| Compound | Space group | Case | Theory | Remark | Result |
|---|---|---|---|---|---|
| SrBaSi | Pnma | Sr_{Ba}[0] center, supercell size: 24 atoms, reference: pure elements | rev-vdW-DF2 | doubtful: it includes the strain energy of another functional's geometry | defect formation enthalpy ΔHf 0.10 eV |
| CoFe4Mn3 | Pmm2 | - | MEAM (force field) | - | polycrystalline shear wave velocity 2.452 km s⁻¹; Debye characteristic temperature from elastic data 360.6 K |